Relaxed structures from a DFT study of the reaction O-SiH(NMe2)2* + Me2NNH2 → O-SiH(NMe2)(NHNMe2)* + HNMe2 (co-reactant's ligand exchange; following O-H* + SiH(NMe2)3 → O-SiH(NMe2)2* + HNMe2; the grafted Si is bonded to one O of the surface) on α-cristobalite SiO2(101) with 4.9 single silanols per nm²

They can include metastable forms, forms that only their symmetry keeps from distorting, and reference structures, such as a clean host or a free molecule. Many lattices were held, and may come from another functional. Learned potentials proposed many of the starting structures, and made any amorphous part.

A slab (6 C, 36 H, 4 N, 64 O and 33 Si atoms), relaxed in r2SCAN+rVV10 with the first 40 atoms held:
143
Lattice="12.8567 0 0 -2.0524 12.6918 0 0 0 25" pbc="T T F"
H 7.08 2.814 6
H 3.353 5.987 6
H -0.375 9.16 6
H 8.755 12.333 6
H 1.73 0.184 6.474
H 10.859 3.357 6.474
H 7.132 6.53 6.474
H 3.405 9.703 6.474
O 5.86 1.102 7.332
O 2.133 4.275 7.332
O 11.262 7.448 7.332
O 7.535 10.621 7.332
Si 6.589 2.542 7.355
Si 2.862 5.715 7.355
Si -0.866 8.888 7.355
Si 8.264 12.061 7.355
Si 2.254 0.294 7.843
O 9.266 0.518 7.774
Si 11.383 3.467 7.843
O 5.539 3.691 7.774
Si 7.656 6.64 7.843
O 1.812 6.864 7.774
Si 3.929 9.813 7.843
O 10.942 10.037 7.774
O 0 2.816 7.898
O 9.129 5.989 7.898
O 5.402 9.162 7.898
O 1.675 12.335 7.898
Si 5.232 0.017 8.345
O 2.383 1.84 8.29
Si 1.505 3.19 8.345
O 11.512 5.013 8.29
Si 10.634 6.363 8.345
O 7.785 8.186 8.29
Si 6.907 9.536 8.345
O 4.058 11.358 8.29
O 7.806 2.577 8.414
O 4.078 5.75 8.414
O 0.351 8.923 8.414
O 9.48 12.096 8.414
Si 10.78 11.241 8.844
Si 9.106 1.722 8.855
O 10.41 2.676 8.867
Si 5.372 4.887 8.854
O 6.68 5.84 8.871
Si 1.653 8.07 8.858
O 2.958 9.02 8.865
O -0.773 12.195 8.867
O 5.293 0.638 9.831
O 1.492 3.848 9.817
O 10.671 6.976 9.835
O 6.942 10.14 9.847
O 5.124 4.285 10.334
O 10.57 10.655 10.33
O 8.916 1.171 10.362
O 1.468 7.558 10.383
O 5.482 8.453 11.241
O 1.732 11.658 11.193
Si 4.602 0.363 11.257
O 0.056 2.202 11.276
Si 0.85 3.613 11.274
O 9.167 5.357 11.278
Si 9.987 6.756 11.273
Si 6.272 9.869 11.289
O 3.581 1.578 11.56
O 8.994 7.992 11.566
O 5.269 11.09 11.621
O -0.15 4.825 11.651
Si 9.378 1.37 11.902
Si 5.627 4.453 11.864
Si 1.935 7.775 11.922
Si 11.054 10.888 11.853
O 7.108 3.839 12.025
O 10.85 0.751 12.141
O -0.345 10.236 12.096
O 3.384 7.115 12.171
O -1.666 12.455 12.213
O 9.487 2.929 12.327
O 2.055 3.624 12.348
O 5.736 6.014 12.253
O 5.728 0.317 12.422
Si 12.396 1.131 12.387
Si 8.62 4.291 12.379
O 11.135 6.765 12.416
Si 4.952 7.421 12.381
O 2.043 9.329 12.367
Si 1.179 10.701 12.386
O 7.391 9.829 12.462
Si 3.319 2.687 12.709
O 8.32 0.571 12.827
O 4.619 3.645 12.849
Si -0.362 5.961 12.786
Si 8.784 9.062 12.773
O 10 10.135 12.816
Si 5.045 12.205 12.773
O 0.859 7.011 12.859
O 1.211 11.521 13.782
O -0.263 1.75 13.875
O 8.791 4.915 13.869
O 5.19 8.042 13.858
H 3.008 0.935 14.033
H 8.593 5.851 14.006
H 0.654 1.909 14.146
O 2.886 1.898 14.073
H 6.077 8.344 14.087
O 8.673 8.297 14.193
O 4.903 11.472 14.194
O -0.488 5.338 14.282
H -1.158 8.63 14.316
H 11.758 4.6 14.392
H 1.976 11.734 14.411
H 9.575 8.259 14.674
H 5.964 1.217 14.891
H 3.063 8.059 15.089
N 11.206 8.272 15.137
H 2.122 9.556 15.079
H -1.022 10.824 15.09
H 11.602 7.342 15.287
H 4.476 1.617 15.745
C 2.764 8.922 15.693
Si 4.338 11.224 15.71
C 5.363 0.983 15.772
H 10.2 10.573 15.769
N 2.915 12.25 15.778
C -1.576 10.468 15.963
N 3.928 9.652 16.166
N -1.194 9.095 16.259
H 5.159 7.955 16.42
H 2.163 8.563 16.54
H 5.389 11.68 16.645
H 5.944 1.238 16.67
H 1.092 12.643 16.741
H -1.304 11.093 16.816
H 1.647 10.966 16.881
C 1.972 12.006 16.878
C 4.807 8.83 16.98
H 9.865 8.667 17.325
H 5.676 9.404 17.309
C 10.962 8.61 17.437
H 11.242 7.571 17.629
H 4.278 8.47 17.873
H 2.409 12.241 17.859
H 11.267 9.212 18.294

A slab (6 C, 36 H, 4 N, 64 O and 33 Si atoms), relaxed in r2SCAN+rVV10 with the first 40 atoms held:
143
Lattice="12.8567 0 0 -2.0524 12.6918 0 0 0 25" pbc="T T F"
H 7.08 2.814 6
H 3.353 5.987 6
H -0.375 9.16 6
H 8.755 12.333 6
H 1.73 0.184 6.474
H 10.859 3.357 6.474
H 7.132 6.53 6.474
H 3.405 9.703 6.474
O 5.86 1.102 7.332
O 2.133 4.275 7.332
O 11.262 7.448 7.332
O 7.535 10.621 7.332
Si 6.589 2.542 7.355
Si 2.862 5.715 7.355
Si -0.866 8.888 7.355
Si 8.264 12.061 7.355
Si 2.254 0.294 7.843
O 9.266 0.518 7.774
Si 11.383 3.467 7.843
O 5.539 3.691 7.774
Si 7.656 6.64 7.843
O 1.812 6.864 7.774
Si 3.929 9.813 7.843
O 10.942 10.037 7.774
O 0 2.816 7.898
O 9.129 5.989 7.898
O 5.402 9.162 7.898
O 1.675 12.335 7.898
Si 5.232 0.017 8.345
O 2.383 1.84 8.29
Si 1.505 3.19 8.345
O 11.512 5.013 8.29
Si 10.634 6.363 8.345
O 7.785 8.186 8.29
Si 6.907 9.536 8.345
O 4.058 11.358 8.29
O 7.806 2.577 8.414
O 4.078 5.75 8.414
O 0.351 8.923 8.414
O 9.48 12.096 8.414
Si 10.781 11.24 8.843
Si 9.105 1.722 8.851
O 10.408 2.676 8.865
Si 5.37 4.886 8.855
O 6.679 5.838 8.869
Si 1.653 8.073 8.861
O 2.962 9.017 8.861
O -0.777 12.198 8.864
O 5.315 0.649 9.819
O 1.498 3.845 9.821
O 10.669 6.973 9.835
O 6.933 10.135 9.849
O 5.112 4.284 10.335
O 10.571 10.649 10.326
O 8.911 1.166 10.356
O 1.471 7.58 10.391
O 1.729 11.659 11.146
Si 4.583 0.363 11.223
O 0.009 2.228 11.258
Si 0.842 3.618 11.274
O 9.131 5.372 11.268
Si 9.971 6.761 11.268
O 5.48 8.446 11.259
Si 6.264 9.864 11.291
O 3.566 1.593 11.478
O -0.129 4.854 11.644
O 8.989 8.008 11.553
O 5.255 11.086 11.62
Si 11.066 10.899 11.844
Si 9.369 1.379 11.894
Si 5.593 4.437 11.872
Si 1.914 7.838 11.934
O 7.082 3.841 12.034
O 10.834 0.76 12.148
O -0.339 10.26 12.102
O 3.356 7.158 12.207
O -1.676 12.475 12.175
O 9.467 2.941 12.306
O 5.681 5.997 12.274
O 5.722 0.357 12.386
Si 12.384 1.142 12.369
O 2.029 3.58 12.37
Si 8.596 4.3 12.368
O 11.109 6.753 12.42
Si 4.93 7.422 12.399
O 2.031 9.382 12.382
Si 1.179 10.784 12.426
O 7.387 9.843 12.46
Si 3.298 2.631 12.686
Si 5.023 12.231 12.732
O 8.309 0.579 12.821
O 4.592 3.604 12.85
Si -0.363 5.984 12.78
Si 8.786 9.081 12.759
O 9.997 10.156 12.806
O 0.827 7.067 12.858
O 1.297 11.649 13.752
H 2.987 0.766 13.867
O -0.253 1.75 13.862
O 8.773 4.918 13.861
O 5.208 8.041 13.877
O 2.904 1.746 14
H 8.608 5.86 13.997
H 0.672 1.857 14.129
H 6.124 8.252 14.1
O 8.681 8.31 14.18
O 4.852 11.522 14.178
O -0.471 5.358 14.277
H -1.125 8.685 14.293
H 11.809 4.595 14.388
H 9.587 8.279 14.648
H 5.865 1.269 14.787
H 2.223 12.07 14.791
H 2.989 8.134 15.01
H 2.059 9.641 14.99
H -0.921 10.874 15.047
N 11.233 8.326 15.109
H 11.642 7.405 15.276
C 2.67 8.988 15.616
H 10.252 10.664 15.619
C 5.31 1.055 15.7
H 4.433 1.699 15.727
Si 4.292 11.242 15.664
N 2.819 12.32 15.708
C -1.542 10.542 15.885
N 3.823 9.706 16.147
N -1.207 9.167 16.233
H 5.032 8 16.43
H 2.042 8.62 16.439
H 5.944 1.243 16.57
H -1.319 11.175 16.747
H 5.247 11.766 16.656
H 3.128 0.094 16.785
H 1.503 11.059 16.778
C 1.9 12.071 16.845
C 4.672 8.873 16.986
H 9.789 8.805 17.213
H 5.537 9.436 17.345
C 10.877 8.724 17.382
H 11.121 7.683 17.607
H 2.427 12.201 17.794
H 4.109 8.516 17.858
H 11.153 9.336 18.243

A slab (6 C, 36 H, 4 N, 64 O and 33 Si atoms), relaxed in r2SCAN+rVV10 with the first 40 atoms held:
143
Lattice="12.8567 0 0 -2.0524 12.6918 0 0 0 25" pbc="T T F"
H 7.08 2.814 6
H 3.353 5.987 6
H -0.375 9.16 6
H 8.755 12.333 6
H 1.73 0.184 6.474
H 10.859 3.357 6.474
H 7.132 6.53 6.474
H 3.405 9.703 6.474
O 5.86 1.102 7.332
O 2.133 4.275 7.332
O 11.262 7.448 7.332
O 7.535 10.621 7.332
Si 6.589 2.542 7.355
Si 2.862 5.715 7.355
Si -0.866 8.888 7.355
Si 8.264 12.061 7.355
Si 2.254 0.294 7.843
O 9.266 0.518 7.774
Si 11.383 3.467 7.843
O 5.539 3.691 7.774
Si 7.656 6.64 7.843
O 1.812 6.864 7.774
Si 3.929 9.813 7.843
O 10.942 10.037 7.774
O 0 2.816 7.898
O 9.129 5.989 7.898
O 5.402 9.162 7.898
O 1.675 12.335 7.898
Si 5.232 0.017 8.345
O 2.383 1.84 8.29
Si 1.505 3.19 8.345
O 11.512 5.013 8.29
Si 10.634 6.363 8.345
O 7.785 8.186 8.29
Si 6.907 9.536 8.345
O 4.058 11.358 8.29
O 7.806 2.577 8.414
O 4.078 5.75 8.414
O 0.351 8.923 8.414
O 9.48 12.096 8.414
Si 9.11 1.725 8.84
O 10.408 2.683 8.866
Si 5.374 4.886 8.859
O 6.679 5.844 8.868
Si 1.65 8.072 8.869
O 2.965 9.01 8.863
Si 10.777 11.237 8.851
O -0.777 12.193 8.866
O 5.317 0.652 9.817
O 1.533 3.835 9.823
O 10.658 6.996 9.83
O 6.895 10.146 9.846
O 8.948 1.145 10.338
O 5.168 4.283 10.349
O 10.529 10.664 10.339
O 1.439 7.592 10.402
O 1.788 11.61 11.129
Si 4.579 0.347 11.217
O 0.024 2.198 11.223
O 9.099 5.394 11.223
Si 0.86 3.588 11.26
Si 9.955 6.771 11.256
O 5.488 8.487 11.339
Si 6.253 9.913 11.307
O 3.539 1.564 11.46
O -0.123 4.823 11.598
O 8.975 8.009 11.587
O 5.243 11.127 11.664
Si 9.407 1.418 11.861
Si 5.588 4.455 11.904
Si 11.067 10.882 11.853
Si 1.87 7.818 11.957
O -0.328 10.262 12.02
O 10.853 0.797 12.197
O 9.512 2.991 12.21
O 7.088 3.904 12.169
O 3.327 7.156 12.19
O -1.687 12.454 12.214
O 5.64 6.018 12.295
O 5.722 0.411 12.378
Si 12.417 1.144 12.37
O 2.011 3.531 12.396
Si 8.626 4.333 12.356
O 11.088 6.729 12.412
Si 4.887 7.441 12.436
O 7.431 9.971 12.42
Si 1.174 10.785 12.428
O 1.98 9.346 12.455
Si 3.299 2.583 12.693
Si -0.404 5.925 12.75
Si 8.765 9.118 12.748
Si 5.032 12.321 12.724
O 8.317 0.674 12.79
O 4.579 3.585 12.837
O 10.022 10.125 12.846
O 0.809 6.981 12.869
O 1.3 11.682 13.719
O -0.148 1.804 13.839
O 8.868 5.001 13.833
H 3.074 0.687 13.885
O 5.119 8.034 13.932
O 2.948 1.685 14.003
H 0.79 1.756 14.096
H 9.794 4.999 14.119
H -0.398 4.248 14.228
O -0.719 5.157 14.16
H 8.717 7.438 14.222
H 6.033 8.247 14.16
O 8.468 8.37 14.173
O 4.94 11.719 14.238
H 4.995 0.551 14.843
H 2.317 10.585 14.924
H 6.017 1.869 15.487
H 8.404 0.695 15.651
C 5.357 1.036 15.746
H 2.112 9.161 15.713
Si 5.543 12.155 15.664
N 2.623 10.049 15.754
H 0.519 11.576 15.841
H 5.033 9.419 16.105
H 6.755 8.949 16.151
H 4.503 1.411 16.313
N 6.381 10.983 16.527
N 6.09 0.025 16.562
C 5.987 9.583 16.612
H 8.446 10.59 16.653
H 3.288 11.923 16.716
C 0.718 11.111 16.809
H 0.118 10.192 16.894
N 2.151 10.801 16.887
H 7.994 12.281 16.929
C 7.691 11.247 17.104
H 0.448 11.789 17.624
H 5.889 9.274 17.663
H 7.042 1.448 17.809
C 6.425 0.552 17.904
H 1.967 9.085 18.117
H 3.552 9.892 18.14
C 2.475 10.062 18.098
H 7.687 11.065 18.188
H 5.503 0.808 18.431
H 4.921 12.485 18.466
H 2.155 10.636 18.97

A slab (6 C, 36 H, 4 N, 64 O and 33 Si atoms), relaxed in r2SCAN+rVV10 with the first 40 atoms held:
143
Lattice="12.8567 0 0 -2.0524 12.6918 0 0 0 25" pbc="T T F"
H 7.08 2.814 6
H 3.353 5.987 6
H -0.375 9.16 6
H 8.755 12.333 6
H 1.73 0.184 6.474
H 10.859 3.357 6.474
H 7.132 6.53 6.474
H 3.405 9.703 6.474
O 5.86 1.102 7.332
O 2.133 4.275 7.332
O 11.262 7.448 7.332
O 7.535 10.621 7.332
Si 6.589 2.542 7.355
Si 2.862 5.715 7.355
Si -0.866 8.888 7.355
Si 8.264 12.061 7.355
Si 2.254 0.294 7.843
O 9.266 0.518 7.774
Si 11.383 3.467 7.843
O 5.539 3.691 7.774
Si 7.656 6.64 7.843
O 1.812 6.864 7.774
Si 3.929 9.813 7.843
O 10.942 10.037 7.774
O 0 2.816 7.898
O 9.129 5.989 7.898
O 5.402 9.162 7.898
O 1.675 12.335 7.898
Si 5.232 0.017 8.345
O 2.383 1.84 8.29
Si 1.505 3.19 8.345
O 11.512 5.013 8.29
Si 10.634 6.363 8.345
O 7.785 8.186 8.29
Si 6.907 9.536 8.345
O 4.058 11.358 8.29
O 7.806 2.577 8.414
O 4.078 5.75 8.414
O 0.351 8.923 8.414
O 9.48 12.096 8.414
Si 9.107 1.722 8.848
O 10.408 2.679 8.866
Si 5.375 4.888 8.859
O 6.679 5.844 8.87
Si 1.649 8.072 8.863
O 2.963 9.01 8.865
Si 10.78 11.239 8.854
O -0.776 12.196 8.866
O 5.312 0.657 9.813
O 1.533 3.841 9.82
O 10.651 6.99 9.833
O 6.911 10.147 9.841
O 8.925 1.153 10.348
O 5.165 4.306 10.358
O 1.422 7.579 10.388
O 10.568 10.675 10.353
Si 4.596 0.37 11.225
O 0.023 2.194 11.204
Si 0.846 3.59 11.249
O 9.105 5.381 11.236
O 1.78 11.641 11.166
Si 9.95 6.766 11.262
O 5.476 8.501 11.319
Si 6.251 9.929 11.294
O 3.553 1.587 11.464
O -0.143 4.821 11.583
O 8.969 8.002 11.591
O 5.245 11.15 11.615
Si 9.378 1.398 11.881
Si 5.585 4.48 11.913
Si 1.86 7.799 11.937
Si 11.069 10.897 11.881
O -0.318 10.299 12.105
O 10.842 0.793 12.172
O 9.484 2.971 12.24
O 7.076 3.92 12.183
O 3.319 7.137 12.157
O -1.694 12.47 12.249
O 5.645 6.044 12.317
O 5.743 0.435 12.371
Si 12.395 1.158 12.363
O 1.997 3.548 12.387
Si 8.621 4.328 12.375
O 11.086 6.732 12.415
Si 4.871 7.458 12.408
O 1.994 9.33 12.426
O 7.419 9.967 12.414
Si 1.208 10.78 12.451
Si 3.29 2.614 12.681
Si -0.412 5.915 12.747
Si 5.025 12.288 12.747
O 8.317 0.633 12.825
O 4.561 3.621 12.844
Si 8.752 9.115 12.751
O 10.016 10.117 12.843
O 0.806 6.971 12.86
O -0.188 1.867 13.814
O 8.86 5.006 13.845
O 1.427 11.61 13.784
H 3.075 0.735 13.884
O 5.045 8.093 13.905
O 2.925 1.714 13.995
H 0.736 1.795 14.104
H 9.78 4.987 14.148
H -0.435 4.214 14.197
O -0.709 5.14 14.154
H 8.695 7.44 14.232
H 5.953 8.315 14.158
O 8.441 8.37 14.171
O 4.842 11.571 14.171
H 5.793 1.514 14.526
H 2.593 10.718 14.699
H 3.56 9.413 15.045
H 0.648 9.653 14.996
H 1.533 8.155 15.424
H 2.283 12.526 15.381
N 3.153 10.262 15.47
C 5.495 1.522 15.573
H 4.648 2.197 15.692
C 1.114 9.099 15.81
Si 4.599 11.617 15.796
N 5.096 0.158 15.999
H 7.438 0.122 16.223
H 6.335 1.849 16.186
H 4.931 8.635 16.186
H 6.664 8.86 16.418
N 2.129 9.932 16.45
H 0.352 8.863 16.556
C 5.671 9.13 16.807
N 5.52 10.575 16.83
H 7.566 10.849 17.303
C 4.616 0.207 17.398
H 3.043 8.249 17.408
H 3.869 0.997 17.506
C 2.67 9.263 17.623
C 6.571 11.131 17.675
H 2.127 11.938 17.66
H 6.516 12.217 17.709
H 5.595 8.708 17.82
H 5.467 0.433 18.047
H 3.476 9.856 18.056
H 1.858 9.178 18.348
H 6.479 10.743 18.699

A slab (6 C, 36 H, 4 N, 64 O and 33 Si atoms), relaxed in r2SCAN+rVV10 with the first 40 atoms held:
143
Lattice="12.8567 0 0 -2.0524 12.6918 0 0 0 25" pbc="T T F"
H 7.08 2.814 6
H 3.353 5.987 6
H -0.375 9.16 6
H 8.755 12.333 6
H 1.73 0.184 6.474
H 10.859 3.357 6.474
H 7.132 6.53 6.474
H 3.405 9.703 6.474
O 5.86 1.102 7.332
O 2.133 4.275 7.332
O 11.262 7.448 7.332
O 7.535 10.621 7.332
Si 6.589 2.542 7.355
Si 2.862 5.715 7.355
Si -0.866 8.888 7.355
Si 8.264 12.061 7.355
Si 2.254 0.294 7.843
O 9.266 0.518 7.774
Si 11.383 3.467 7.843
O 5.539 3.691 7.774
Si 7.656 6.64 7.843
O 1.812 6.864 7.774
Si 3.929 9.813 7.843
O 10.942 10.037 7.774
O 0 2.816 7.898
O 9.129 5.989 7.898
O 5.402 9.162 7.898
O 1.675 12.335 7.898
Si 5.232 0.017 8.345
O 2.383 1.84 8.29
Si 1.505 3.19 8.345
O 11.512 5.013 8.29
Si 10.634 6.363 8.345
O 7.785 8.186 8.29
Si 6.907 9.536 8.345
O 4.058 11.358 8.29
O 7.806 2.577 8.414
O 4.078 5.75 8.414
O 0.351 8.923 8.414
O 9.48 12.096 8.414
Si 9.107 1.722 8.849
O 10.408 2.679 8.865
Si 5.375 4.887 8.859
O 6.679 5.845 8.868
Si 1.649 8.072 8.862
O 2.963 9.01 8.865
Si 10.78 11.238 8.855
O -0.776 12.196 8.865
O 5.31 0.654 9.814
O 1.531 3.841 9.819
O 10.652 6.991 9.832
O 6.911 10.148 9.839
O 8.924 1.154 10.349
O 5.165 4.302 10.356
O 1.425 7.58 10.389
O 10.571 10.674 10.353
Si 4.596 0.369 11.227
O 0.026 2.191 11.205
Si 0.845 3.589 11.25
O 9.108 5.378 11.231
O 1.778 11.642 11.174
Si 9.95 6.765 11.26
O 5.471 8.503 11.315
Si 6.249 9.93 11.292
O 3.554 1.588 11.466
O -0.145 4.819 11.586
O 8.965 7.999 11.588
O 5.246 11.153 11.611
Si 9.38 1.398 11.882
Si 5.587 4.478 11.91
Si 1.862 7.798 11.938
Si 11.07 10.894 11.883
O -0.318 10.298 12.111
O 10.843 0.791 12.169
O 9.487 2.971 12.243
O 7.079 3.918 12.178
O 3.321 7.135 12.16
O 5.65 6.044 12.305
O -1.695 12.467 12.251
O 5.744 0.436 12.373
Si 12.396 1.157 12.364
O 1.999 3.551 12.385
Si 8.623 4.327 12.373
O 11.086 6.734 12.413
Si 4.874 7.456 12.403
O 1.996 9.329 12.428
O 7.416 9.963 12.413
Si 1.209 10.778 12.458
Si 3.291 2.617 12.682
Si -0.413 5.916 12.747
Si 8.75 9.112 12.749
Si 5.027 12.289 12.746
O 8.319 0.634 12.826
O 4.563 3.623 12.844
O 10.013 10.114 12.84
O 0.806 6.97 12.859
O -0.189 1.865 13.815
O 8.856 5.012 13.841
O 1.431 11.602 13.794
H 3.077 0.742 13.891
O 5.056 8.087 13.901
O 2.922 1.719 13.995
H 0.735 1.794 14.108
H -0.435 4.222 14.206
H 9.772 4.986 14.154
O -0.711 5.147 14.157
H 8.695 7.437 14.233
H 5.965 8.304 14.152
O 8.439 8.366 14.169
O 4.846 11.565 14.166
H 5.76 1.49 14.541
H 2.615 10.685 14.692
H 3.595 9.388 15.027
H 0.682 9.589 14.973
H 1.586 8.101 15.394
H 2.28 12.479 15.394
N 3.177 10.228 15.459
C 5.47 1.489 15.591
H 4.615 2.151 15.72
C 1.153 9.037 15.786
Si 4.608 11.6 15.792
N 5.093 0.116 16.01
H 7.437 0.112 16.22
H 6.31 1.824 16.198
H 4.973 8.621 16.178
H 6.704 8.863 16.406
N 2.156 9.879 16.434
H 0.393 8.785 16.528
C 5.709 9.121 16.798
N 5.543 10.566 16.821
H 7.59 10.876 17.27
C 4.624 0.148 17.414
H 3.093 8.201 17.378
H 3.872 0.932 17.536
C 2.704 9.207 17.602
C 6.595 11.132 17.659
H 2.143 11.873 17.669
H 6.517 12.216 17.709
H 5.639 8.699 17.81
H 3.499 9.808 18.043
H 5.478 0.372 18.058
H 1.891 9.102 18.324
H 6.524 10.727 18.678

A slab (6 C, 36 H, 4 N, 64 O and 33 Si atoms), relaxed in r2SCAN+rVV10 with the first 40 atoms held:
143
Lattice="12.8567 0 0 -2.0524 12.6918 0 0 0 25" pbc="T T F"
H 7.08 2.814 6
H 3.353 5.987 6
H -0.375 9.16 6
H 8.755 12.333 6
H 1.73 0.184 6.474
H 10.859 3.357 6.474
H 7.132 6.53 6.474
H 3.405 9.703 6.474
O 5.86 1.102 7.332
O 2.133 4.275 7.332
O 11.262 7.448 7.332
O 7.535 10.621 7.332
Si 6.589 2.542 7.355
Si 2.862 5.715 7.355
Si -0.866 8.888 7.355
Si 8.264 12.061 7.355
Si 2.254 0.294 7.843
O 9.266 0.518 7.774
Si 11.383 3.467 7.843
O 5.539 3.691 7.774
Si 7.656 6.64 7.843
O 1.812 6.864 7.774
Si 3.929 9.813 7.843
O 10.942 10.037 7.774
O 0 2.816 7.898
O 9.129 5.989 7.898
O 5.402 9.162 7.898
O 1.675 12.335 7.898
Si 5.232 0.017 8.345
O 2.383 1.84 8.29
Si 1.505 3.19 8.345
O 11.512 5.013 8.29
Si 10.634 6.363 8.345
O 7.785 8.186 8.29
Si 6.907 9.536 8.345
O 4.058 11.358 8.29
O 7.806 2.577 8.414
O 4.078 5.75 8.414
O 0.351 8.923 8.414
O 9.48 12.096 8.414
Si 9.107 1.721 8.852
O 10.41 2.675 8.866
Si 5.376 4.892 8.86
O 6.682 5.844 8.866
Si 1.647 8.064 8.852
O 2.954 9.016 8.868
Si 10.78 11.239 8.851
O -0.773 12.193 8.867
O 5.291 0.667 9.813
O 1.544 3.83 9.825
O 10.699 6.997 9.82
O 6.877 10.143 9.853
O 1.401 7.493 10.342
O 8.925 1.16 10.358
O 5.176 4.331 10.365
O 10.568 10.681 10.351
Si 4.624 0.376 11.243
O 0.108 2.128 11.213
O 9.2 5.331 11.197
Si 10.007 6.737 11.245
O 1.812 11.638 11.186
Si 0.88 3.553 11.261
Si 6.292 9.894 11.345
O 5.499 8.486 11.369
O 9.001 7.956 11.544
O 3.562 1.555 11.558
O -0.151 4.742 11.613
O 5.297 11.1 11.776
Si 9.411 1.383 11.887
Si 5.646 4.514 11.909
Si 1.926 7.656 11.865
Si 11.09 10.86 11.873
O 3.385 7.001 12.008
O -0.284 10.251 12.035
O 10.88 0.759 12.132
O 7.132 3.91 12.119
O 9.533 2.95 12.271
Si 8.672 4.314 12.35
O 2.061 9.214 12.287
Si 1.261 10.617 12.326
O -1.654 12.42 12.295
O 5.777 0.429 12.369
Si 12.43 1.114 12.366
O 2.038 3.551 12.395
O 5.735 6.056 12.359
O 11.15 6.726 12.39
O 7.503 9.894 12.419
Si 4.884 7.44 12.459
Si 3.353 2.664 12.719
O 4.626 3.652 12.84
Si -0.382 5.873 12.751
O 0.881 6.878 12.837
Si 8.829 9.027 12.75
O 10.078 10.057 12.841
Si 5.049 12.305 12.832
O 8.364 0.625 12.852
O -0.204 1.835 13.819
O 8.864 5.04 13.803
O 1.499 11.34 13.765
O 4.871 8.031 13.939
H 3.164 0.897 14.027
H 0.707 1.809 14.147
O 3.035 1.855 14.111
H 9.772 5.057 14.14
H 8.559 7.275 14.103
H -0.452 4.217 14.249
O -0.707 5.146 14.175
O 8.709 8.228 14.156
O 4.783 11.81 14.325
H 5.405 8.788 14.415
H 2.119 10.8 14.37
H 7.165 11.18 14.672
H 5.875 1.386 14.766
H 3.345 9.05 15.106
H 0.456 9.595 15.093
H 1.249 8.045 15.487
N 3.046 9.953 15.5
H 2.251 12.534 15.518
N 5.803 9.819 15.571
H 7.912 9.852 15.572
C 7.079 10.556 15.56
Si 4.441 11.03 15.727
C 5.747 1.26 15.838
C 0.916 9.017 15.893
N 3.052 12.657 16.135
H 5.142 2.088 16.219
H 6.728 1.281 16.322
H 7.17 11.205 16.449
N 2.019 9.762 16.494
H 6.742 8.226 16.569
H 4.98 8.209 16.661
H 0.163 8.83 16.661
C 5.855 8.859 16.677
H 4.914 11.517 17.06
H 2.856 8.012 17.392
C 2.572 12.657 17.528
H 3.992 0.838 17.718
C 2.526 9.033 17.65
H 5.913 9.356 17.66
H 2.013 11.742 17.71
H 3.367 9.574 18.09
H 5.491 0.008 18.192
H 1.729 8.96 18.395
